Relaxed structures from a DFT study of the etch step *Y + *OH + HCl(g) → *Y-Cl + H2O(g) (HCl turning OH into H2O; once the site has reacted with 1 HCl) on bare bixbyite Y2O3(111)

They can include metastable forms, forms that only their symmetry keeps from distorting, and reference structures, such as a clean host or a free molecule. Many lattices were held, and may come from another functional. Learned potentials proposed many of the starting structures, and made any amorphous part.

A slab (2 Cl, 2 H, 72 O and 48 Y atoms), relaxed in r2SCAN+rVV10 with the first 40 atoms held:
124
Lattice="14.9658 0 0 -7.4829 12.9608 0 0 0 25" pbc="T T F"
O -0.028 6.558 6
O -1.793 9.699 6
O 1.81 9.658 6.001
O 3.585 6.307 6.317
O -3.818 6.697 6.316
O 0.222 12.912 6.317
O 9.199 3.11 6.449
O 7.665 6.412 6.45
O 10.955 0.029 6.457
O 5.573 3.434 6.451
O 2.027 3.454 6.459
O 9.457 9.473 6.458
Y -0.003 8.639 6.75
Y 7.278 2.026 6.811
Y 9.565 5.29 6.811
Y 5.596 5.64 6.811
Y -1.866 5.791 6.893
Y 3.394 8.45 6.894
Y -1.538 11.675 6.894
Y 11.103 2.109 7.04
Y 3.754 2.286 7.041
Y 1.62 5.534 7.039
Y 7.582 8.562 7.041
Y -3.504 8.785 7.039
Y 1.873 11.597 7.039
Y 0.318 2.337 7.259
Y -5.621 11.512 7.259
Y 5.294 12.068 7.259
O 1.976 0.774 7.368
O 13.301 1.325 7.368
O 7.161 10.857 7.368
O 5.379 0.816 7.641
O 11.563 4.25 7.64
O 5.496 7.889 7.642
O -0.355 4.382 7.806
O 3.86 10.463 7.806
O -3.515 11.071 7.805
O -1.696 7.598 8.076
O 1.743 7.694 8.076
O -0.058 10.624 8.076
O 7.542 2.293 8.973
O 5.673 5.274 8.977
O 9.206 5.404 8.976
O 11.003 1.898 9.215
O 3.626 2.487 9.216
O 7.82 8.572 9.213
O 1.999 5.135 9.372
O -4.058 8.652 9.356
O -5.809 11.654 9.442
O 2.038 12.136 9.355
O 5.516 12.152 9.438
O 0.279 2.103 9.453
Y 2.142 0.884 9.822
Y 5.593 1.329 9.83
Y 11.012 4.159 9.811
Y 5.849 7.442 9.803
Y 7.174 10.669 9.815
Y 13.121 1.392 9.875
Y -0.004 4.324 10.028
Y 7.477 4.321 10.015
Y -3.744 10.797 10.014
Y 3.732 10.805 10.018
Y 9.096 1.185 10.204
Y 3.942 4.479 10.229
Y 1.828 7.26 10.22
Y 9.383 7.295 10.227
Y -2.143 7.759 10.2
Y 0.3 10.931 10.215
O -0.29 6.536 10.609
O 2.005 9.464 10.637
O -1.71 9.941 10.57
O 12.949 3.488 10.711
O 5.46 9.45 10.67
O -3.447 12.947 10.682
O 11.333 6.148 10.825
O 3.963 6.74 10.828
O 7.159 0.07 10.854
O 9.274 3.385 11.047
O 5.752 3.241 11.059
O 7.404 6.358 11.061
O 13.168 0.872 12.03
O 1.691 1.06 11.959
O 7.503 11.002 11.965
O 0.346 4.263 12.246
O -3.983 10.541 12.23
O 3.728 11.152 12.227
O 9.501 0.795 12.327
O 3.392 4.388 12.4
O 9.58 7.834 12.399
O 0.264 10.695 12.543
O 1.652 7.355 12.712
O -1.993 7.861 12.666
Y -0.32 6.317 12.793
Y -1.865 10.084 12.761
Y 2.192 9.618 12.864
Y 5.61 9.932 12.908
Y -1.646 3.102 13.015
Y 11.207 6.358 13
Y 3.837 6.528 13.003
Y -3.945 12.823 12.996
Y 7.478 0.008 13.092
Y 9.02 9.938 13.132
Y 0.06 0.057 13.196
Y 11.409 0.201 13.223
Y 1.873 2.874 13.156
Y 9.345 3.018 13.217
Y 5.415 3.337 13.228
Y 7.678 6.61 13.229
O 4.037 8.607 13.535
O 7.307 2.205 13.579
O -2.036 5.184 13.588
O 9.377 5.216 13.589
O 5.76 5.525 13.587
O -1.951 12.128 13.572
O 3.813 1.947 13.724
O 11.353 2.345 13.743
O 7.256 8.702 13.708
O 0.026 2.074 14.034
O -5.703 11.924 14.016
O 5.713 11.919 14.237
Cl 2.043 11.809 14.963
H 5.71 11.689 15.176
H 3.539 10.786 16.232
Cl 4.557 10.219 16.815

A slab (2 Cl, 2 H, 72 O and 48 Y atoms), relaxed in r2SCAN+rVV10 with the first 40 atoms held:
124
Lattice="14.9658 0 0 -7.4829 12.9608 0 0 0 25" pbc="T T F"
O -0.028 6.558 6
O -1.793 9.699 6
O 1.81 9.658 6.001
O 3.585 6.307 6.317
O -3.818 6.697 6.316
O 0.222 12.912 6.317
O 9.199 3.11 6.449
O 7.665 6.412 6.45
O 10.955 0.029 6.457
O 5.573 3.434 6.451
O 2.027 3.454 6.459
O 9.457 9.473 6.458
Y -0.003 8.639 6.75
Y 7.278 2.026 6.811
Y 9.565 5.29 6.811
Y 5.596 5.64 6.811
Y -1.866 5.791 6.893
Y 3.394 8.45 6.894
Y -1.538 11.675 6.894
Y 11.103 2.109 7.04
Y 3.754 2.286 7.041
Y 1.62 5.534 7.039
Y 7.582 8.562 7.041
Y -3.504 8.785 7.039
Y 1.873 11.597 7.039
Y 0.318 2.337 7.259
Y -5.621 11.512 7.259
Y 5.294 12.068 7.259
O 1.976 0.774 7.368
O 13.301 1.325 7.368
O 7.161 10.857 7.368
O 5.379 0.816 7.641
O 11.563 4.25 7.64
O 5.496 7.889 7.642
O -0.355 4.382 7.806
O 3.86 10.463 7.806
O -3.515 11.071 7.805
O -1.696 7.598 8.076
O 1.743 7.694 8.076
O -0.058 10.624 8.076
O 7.54 2.294 8.966
O 5.669 5.273 8.972
O 9.206 5.404 8.97
O 11.01 1.895 9.218
O 3.626 2.487 9.212
O 7.816 8.576 9.211
O -4.06 8.653 9.348
O 1.992 5.133 9.38
O -5.813 11.653 9.445
O 2.045 12.134 9.356
O 5.52 12.152 9.447
O 0.274 2.096 9.459
Y 2.148 0.884 9.805
Y 5.597 1.327 9.829
Y 11.021 4.159 9.816
Y 5.848 7.435 9.796
Y 7.174 10.668 9.815
Y 13.118 1.392 9.912
Y -0.014 4.316 10.044
Y 7.48 4.321 10.004
Y -3.742 10.793 10.011
Y 3.733 10.807 10.024
Y 9.091 1.189 10.185
Y 3.943 4.479 10.218
Y 1.826 7.263 10.223
Y 9.381 7.296 10.214
Y -2.144 7.759 10.196
Y 0.301 10.93 10.216
O -0.291 6.531 10.611
O -1.711 9.94 10.561
O 12.944 3.48 10.733
O 5.459 9.438 10.665
O 2.02 9.47 10.65
O -3.444 12.945 10.675
O 7.162 0.067 10.845
O 11.326 6.158 10.81
O 3.961 6.74 10.824
O 5.756 3.242 11.05
O 9.272 3.391 11.038
O 7.401 6.354 11.05
O 1.705 1.069 11.942
O 7.481 11 11.983
O 13.162 0.866 12.091
O -3.981 10.536 12.224
O 9.496 0.813 12.298
O 0.342 4.253 12.276
O 3.765 11.147 12.253
O 3.401 4.386 12.386
O 9.57 7.846 12.377
O 0.26 10.684 12.52
O 1.651 7.362 12.71
O -1.995 7.871 12.659
Y -0.327 6.324 12.791
Y -1.861 10.082 12.754
Y 2.191 9.629 12.887
Y 5.61 9.869 12.887
Y 11.195 6.379 12.985
Y 3.826 6.517 12.997
Y -3.921 12.82 12.984
Y 7.486 0 13.102
Y 1.905 2.879 13.147
Y -1.642 3.117 13.119
Y 9.022 9.935 13.135
Y 0.117 0.065 13.154
Y 11.34 0.211 13.23
Y 9.33 3.031 13.209
Y 5.428 3.338 13.219
Y 7.674 6.601 13.216
O -2.063 5.207 13.508
O 4.034 8.588 13.541
O 7.31 2.207 13.571
O 9.372 5.222 13.584
O 5.756 5.525 13.581
O -1.942 12.123 13.572
O 3.833 1.945 13.709
O 7.259 8.683 13.693
O 11.312 2.334 13.791
O -5.675 11.925 13.99
O 0.113 2.033 14.073
Cl 1.947 11.86 14.901
Cl 5.723 11.865 14.862
H -0.936 2.457 15.52
H 12.482 2.639 15.7
O -1.644 3.119 15.679

A slab (2 Cl, 2 H, 72 O and 48 Y atoms), relaxed in r2SCAN+rVV10 with the first 40 atoms held:
124
Lattice="14.9658 0 0 -7.4829 12.9608 0 0 0 25" pbc="T T F"
O -0.028 6.558 6
O -1.793 9.699 6
O 1.81 9.658 6.001
O 3.585 6.307 6.317
O -3.818 6.697 6.316
O 0.222 12.912 6.317
O 9.199 3.11 6.449
O 7.665 6.412 6.45
O 10.955 0.029 6.457
O 5.573 3.434 6.451
O 2.027 3.454 6.459
O 9.457 9.473 6.458
Y -0.003 8.639 6.75
Y 7.278 2.026 6.811
Y 9.565 5.29 6.811
Y 5.596 5.64 6.811
Y -1.866 5.791 6.893
Y 3.394 8.45 6.894
Y -1.538 11.675 6.894
Y 11.103 2.109 7.04
Y 3.754 2.286 7.041
Y 1.62 5.534 7.039
Y 7.582 8.562 7.041
Y -3.504 8.785 7.039
Y 1.873 11.597 7.039
Y 0.318 2.337 7.259
Y -5.621 11.512 7.259
Y 5.294 12.068 7.259
O 1.976 0.774 7.368
O 13.301 1.325 7.368
O 7.161 10.857 7.368
O 5.379 0.816 7.641
O 11.563 4.25 7.64
O 5.496 7.889 7.642
O -0.355 4.382 7.806
O 3.86 10.463 7.806
O -3.515 11.071 7.805
O -1.696 7.598 8.076
O 1.743 7.694 8.076
O -0.058 10.624 8.076
O 7.542 2.293 8.973
O 5.672 5.274 8.978
O 9.207 5.405 8.976
O 11.003 1.898 9.215
O 3.625 2.487 9.216
O 7.82 8.572 9.213
O 1.999 5.136 9.372
O -4.058 8.652 9.356
O -5.809 11.654 9.442
O 2.039 12.135 9.355
O 5.516 12.152 9.438
O 0.279 2.103 9.453
Y 2.142 0.884 9.823
Y 5.593 1.329 9.83
Y 11.012 4.159 9.811
Y 5.85 7.442 9.803
Y 7.174 10.669 9.815
Y 13.121 1.392 9.875
Y -0.004 4.324 10.028
Y 7.477 4.32 10.014
Y -3.744 10.798 10.014
Y 3.731 10.804 10.019
Y 9.095 1.185 10.203
Y 3.942 4.479 10.228
Y 1.828 7.26 10.22
Y 9.383 7.296 10.227
Y -2.143 7.76 10.199
Y 0.3 10.931 10.217
O -0.29 6.536 10.61
O 2.006 9.464 10.64
O -1.71 9.941 10.572
O 12.949 3.489 10.711
O 5.459 9.449 10.671
O -3.447 12.948 10.683
O 11.334 6.149 10.825
O 3.962 6.742 10.828
O 7.159 0.069 10.852
O 9.274 3.386 11.047
O 5.751 3.242 11.059
O 7.404 6.358 11.061
O 13.168 0.873 12.029
O 1.689 1.059 11.96
O 7.502 11.002 11.966
O 0.347 4.264 12.247
O -3.983 10.542 12.231
O 3.726 11.151 12.228
O 9.5 0.797 12.324
O 3.392 4.389 12.4
O 9.581 7.835 12.399
O 0.265 10.695 12.545
O 1.654 7.356 12.715
O -1.993 7.861 12.667
Y -0.319 6.318 12.794
Y -1.865 10.085 12.762
Y 2.194 9.619 12.869
Y 5.61 9.933 12.908
Y -1.645 3.102 13.015
Y 11.208 6.359 13
Y 3.837 6.529 13.002
Y -3.947 12.823 12.997
Y 7.477 0.011 13.091
Y 9.019 9.938 13.133
Y 0.058 0.055 13.201
Y 11.409 0.203 13.219
Y 1.872 2.873 13.156
Y 9.345 3.019 13.216
Y 5.413 3.338 13.229
Y 7.678 6.61 13.228
O 7.307 2.206 13.576
O -2.035 5.184 13.589
O 9.377 5.216 13.589
O 5.76 5.526 13.586
O 4.04 8.609 13.551
O -1.952 12.129 13.571
O 3.811 1.947 13.725
O 11.353 2.345 13.742
O 7.254 8.701 13.709
O 0.026 2.074 14.035
O -5.704 11.923 14.018
O 5.708 11.914 14.235
Cl 2.026 11.822 14.959
H 5.688 11.733 15.186
H 3.521 11.302 16.46
Cl 4.57 11.024 17.184

A slab (2 Cl, 2 H, 72 O and 48 Y atoms), relaxed in r2SCAN+rVV10 with the first 40 atoms held:
124
Lattice="14.9658 0 0 -7.4829 12.9608 0 0 0 25" pbc="T T F"
O -0.028 6.558 6
O -1.793 9.699 6
O 1.81 9.658 6.001
O 3.585 6.307 6.317
O -3.818 6.697 6.316
O 0.222 12.912 6.317
O 9.199 3.11 6.449
O 7.665 6.412 6.45
O 10.955 0.029 6.457
O 5.573 3.434 6.451
O 2.027 3.454 6.459
O 9.457 9.473 6.458
Y -0.003 8.639 6.75
Y 7.278 2.026 6.811
Y 9.565 5.29 6.811
Y 5.596 5.64 6.811
Y -1.866 5.791 6.893
Y 3.394 8.45 6.894
Y -1.538 11.675 6.894
Y 11.103 2.109 7.04
Y 3.754 2.286 7.041
Y 1.62 5.534 7.039
Y 7.582 8.562 7.041
Y -3.504 8.785 7.039
Y 1.873 11.597 7.039
Y 0.318 2.337 7.259
Y -5.621 11.512 7.259
Y 5.294 12.068 7.259
O 1.976 0.774 7.368
O 13.301 1.325 7.368
O 7.161 10.857 7.368
O 5.379 0.816 7.641
O 11.563 4.25 7.64
O 5.496 7.889 7.642
O -0.355 4.382 7.806
O 3.86 10.463 7.806
O -3.515 11.071 7.805
O -1.696 7.598 8.076
O 1.743 7.694 8.076
O -0.058 10.624 8.076
O 7.542 2.292 8.973
O 5.672 5.274 8.978
O 9.207 5.405 8.976
O 11.003 1.898 9.215
O 3.625 2.486 9.216
O 7.82 8.572 9.213
O 1.999 5.136 9.372
O -4.058 8.652 9.357
O -5.809 11.654 9.442
O 2.039 12.135 9.355
O 5.516 12.152 9.438
O 0.279 2.103 9.453
Y 2.142 0.884 9.822
Y 5.593 1.329 9.83
Y 11.012 4.159 9.812
Y 5.849 7.442 9.803
Y 7.174 10.669 9.815
Y 13.121 1.392 9.875
Y -0.004 4.324 10.028
Y 7.477 4.321 10.014
Y -3.744 10.798 10.014
Y 3.732 10.804 10.019
Y 9.096 1.185 10.204
Y 3.942 4.479 10.227
Y 1.827 7.26 10.219
Y 9.383 7.296 10.228
Y -2.143 7.76 10.199
Y 0.3 10.931 10.216
O -0.29 6.536 10.61
O 2.006 9.464 10.639
O -1.71 9.941 10.571
O 12.949 3.489 10.711
O 5.46 9.449 10.672
O -3.447 12.948 10.683
O 11.333 6.148 10.825
O 3.962 6.741 10.827
O 7.159 0.069 10.853
O 9.274 3.386 11.047
O 5.751 3.241 11.058
O 7.404 6.358 11.061
O 13.168 0.873 12.03
O 1.691 1.06 11.96
O 7.503 11.002 11.966
O 0.346 4.264 12.247
O -3.983 10.542 12.231
O 3.727 11.151 12.228
O 9.5 0.796 12.326
O 3.392 4.388 12.399
O 9.58 7.835 12.399
O 0.265 10.695 12.544
O 1.653 7.355 12.714
O -1.993 7.862 12.667
Y -0.32 6.318 12.794
Y -1.865 10.085 12.762
Y 2.193 9.618 12.867
Y 5.61 9.932 12.909
Y -1.645 3.103 13.015
Y 11.207 6.358 13
Y 3.837 6.528 13.001
Y -3.946 12.823 12.998
Y 7.477 0.01 13.091
Y 9.02 9.938 13.133
Y 0.059 0.057 13.198
Y 11.409 0.203 13.221
Y 1.872 2.874 13.156
Y 9.345 3.019 13.217
Y 5.414 3.337 13.229
Y 7.677 6.611 13.229
O 4.039 8.607 13.543
O 7.307 2.206 13.578
O -2.035 5.185 13.59
O 9.376 5.217 13.591
O 5.76 5.526 13.587
O -1.952 12.129 13.572
O 3.811 1.948 13.726
O 11.353 2.346 13.743
O 7.255 8.702 13.711
O 0.026 2.075 14.035
O -5.704 11.923 14.018
O 5.711 11.918 14.236
Cl 2.032 11.819 14.961
H 5.699 11.705 15.179
H 3.525 11.007 16.332
Cl 4.557 10.539 16.979

A slab (2 Cl, 71 O and 48 Y atoms), relaxed in r2SCAN+rVV10 with the first 40 atoms held:
121
Lattice="14.9658 0 0 -7.4829 12.9608 0 0 0 25" pbc="T T F"
O -0.028 6.558 6
O -1.793 9.699 6
O 1.81 9.658 6.001
O 3.585 6.307 6.317
O -3.818 6.697 6.316
O 0.222 12.912 6.317
O 9.199 3.11 6.449
O 7.665 6.412 6.45
O 10.955 0.029 6.457
O 5.573 3.434 6.451
O 2.027 3.454 6.459
O 9.457 9.473 6.458
Y -0.003 8.639 6.75
Y 7.278 2.026 6.811
Y 9.565 5.29 6.811
Y 5.596 5.64 6.811
Y -1.866 5.791 6.893
Y 3.394 8.45 6.894
Y -1.538 11.675 6.894
Y 11.103 2.109 7.04
Y 3.754 2.286 7.041
Y 1.62 5.534 7.039
Y 7.582 8.562 7.041
Y -3.504 8.785 7.039
Y 1.873 11.597 7.039
Y 0.318 2.337 7.259
Y -5.621 11.512 7.259
Y 5.294 12.068 7.259
O 1.976 0.774 7.368
O 13.301 1.325 7.368
O 7.161 10.857 7.368
O 5.379 0.816 7.641
O 11.563 4.25 7.64
O 5.496 7.889 7.642
O -0.355 4.382 7.806
O 3.86 10.463 7.806
O -3.515 11.071 7.805
O -1.696 7.598 8.076
O 1.743 7.694 8.076
O -0.058 10.624 8.076
O 7.551 2.278 8.972
O 5.674 5.266 8.97
O 9.207 5.386 8.973
O 10.999 1.892 9.222
O 3.625 2.49 9.206
O 7.808 8.583 9.215
O -4.048 8.662 9.347
O 0.28 2.095 9.442
O 2.012 5.122 9.356
O -5.816 11.66 9.448
O 2.035 12.127 9.379
O 5.513 12.144 9.452
Y 2.144 0.881 9.807
Y 5.577 1.339 9.808
Y 13.126 1.399 9.843
Y 11.018 4.189 9.835
Y 5.855 7.436 9.797
Y 7.191 10.667 9.872
Y 0 4.317 10.018
Y 7.481 4.321 10.007
Y -3.733 10.794 10.025
Y 3.734 10.806 10.025
Y 9.094 1.187 10.202
Y 3.95 4.475 10.218
Y 1.828 7.227 10.199
Y 9.392 7.3 10.216
Y -2.138 7.759 10.214
Y 0.27 10.913 10.226
O -0.272 6.507 10.563
O 1.981 9.456 10.627
O -1.709 9.967 10.639
O 4.035 0.005 10.668
O 12.957 3.477 10.703
O 5.441 9.437 10.693
O 7.138 0.061 10.82
O 3.968 6.735 10.82
O 11.324 6.17 10.852
O 7.388 6.336 11.043
O 5.752 3.234 11.053
O 9.272 3.365 11.05
O 1.681 1.072 11.945
O 13.17 0.861 12.008
O 7.464 10.991 12.046
O 0.342 4.253 12.232
O -4.019 10.575 12.204
O 9.507 7.848 12.32
O 3.7 11.14 12.298
O 9.454 0.754 12.375
O 3.388 4.386 12.385
O -1.899 7.841 12.522
O 1.663 7.319 12.668
O 0.303 10.732 12.713
Y -0.328 6.311 12.76
Y 2.169 9.527 12.802
Y 5.622 9.855 12.918
Y -1.968 10.041 12.887
Y 7.356 0.058 12.998
Y -1.646 3.145 13.008
Y 3.845 6.503 12.993
Y -3.968 12.832 12.978
Y 11.428 0.27 13.108
Y -3.753 6.522 13.108
Y 0.11 0.064 13.175
Y 1.867 2.884 13.155
Y 9.336 3.071 13.221
Y 5.402 3.348 13.222
Y 7.691 6.609 13.21
Y 9.102 9.884 13.287
O 7.299 2.23 13.581
O -2.054 5.213 13.568
O 9.397 5.244 13.581
O 5.759 5.521 13.576
O 4.01 8.579 13.57
O -1.993 12.142 13.564
O 3.805 1.959 13.716
O 11.339 2.359 13.706
O 7.246 8.673 13.731
O 0.015 2.087 14.01
O -5.698 11.968 14.013
Cl -3.752 8.771 14.911
Cl 5.585 11.906 14.871
